DFT results

When a scandium dopant on an aluminum site next to a nitrogen vacancy defect in wurtzite aluminum nitride (charge 0, spin 1/2, about Cs symmetry, nucleus: Sc with 4 N at 2.08 to 2.88 Å, part of the defect and with the most spin) is calculated with DD-PBE0 on HSE06 geometries (remark: transition-metal guests' couplings missed their lab check; the orbital term is left out, and may be large), the Fermi contact hyperfine coupling of ⁴⁵Sc is 12.0 MHz and the axial anisotropic part b of the scandium-45 hyperfine tensor (A∥ = a + 2b) is 28.3 MHz.